Simulation summary

La3Nb2Ge2 (P2/m) was studied in r²SCAN, where its volume equals 26.2 Å³ per atom. Within r²SCAN, Ge2 La1 Sc1 (Pnma, No. 62) (treated as non-magnetic) is found to have a volume of 23.4 Å³ per atom. NbGe5 (Cmcm) was studied in r²SCAN, where its volume equals 19.8 Å³ per atom. Ba4 Sb2 Te1 (I-42d, No. 122) was studied in r2SCAN+rVV10, where its volume equals 40.7 Å³ per atom. Ni3 Sc2 Si1 (P6_3/mmc, No. 194) was studied in r²SCAN, where its volume equals 13.6 Å³ per atom. Ba1 Cu1 O5 Ru1 (P4_2/mmc, No. 131) was studied in r²SCAN, where its volume equals 15.1 Å³ per atom. Within r2SCAN+rVV10, LiZn2ScS4 (Pmn21) is found to have a volume of 20.8 Å³ per atom. O7 Si2 W1 (P4bm, No. 100) was studied in r2SCAN+rVV10, where its volume equals 14.8 Å³ per atom.